Computed values

r²SCAN run on Fe5Si (P-3m1), (10-13) surface finished: surface energy = 2.45 J/m²
r2SCAN+rVV10 run on Hf2TiN(103) (Immm, no. 71) finished: surface energy = 2.17 J/m²